We ran HISS on a nearest-neighbor Ti$_{Si}$–V$_{Si}$ pair in 4H-SiC (h and k Si sites, moment 2 μB for q = 0 and 3 μB for q = -1, metastable structure for q = 0) (remark: the same atoms are lower as another defect; may be a broken-symmetry spin state; the spin is unsure; the pair isn't bound at some charges; such values missed their lab check) and found that its photon energy of vertical emission on electron capture at charge 0, if radiative is 1.94 eV, its E$_{abs}$ for electron photoemission to the conduction band from q = -1 (vertical) is 2.57 eV, its vertical emission energy for radiative hole capture at charge state -1 is 1.11 eV and its vertical photoionisation energy for hole release from charge state 0 is 1.74 eV.

We ran DD-r2SCAN on a C$_{O}$ center in orthorhombic Hf1 O2 (Pca2$_1$, No. 29) (4-fold Hf-coordinated O site, mean distance 2.18 Å, total magnetic moment 1 μB for q = -1 and 0 μB for q = -2) (remark: such values missed their lab check) and found that its photon energy of vertical emission on electron capture at charge -1, if radiative is 2.17 eV, its E$_{abs}$ for electron photoemission to the conduction band from q = -2 (vertical) is 4.37 eV, its vertical emission energy for radiative hole capture at charge state -2 is 2.51 eV and its vertical photoionisation energy for hole release from charge state -1 is 4.70 eV.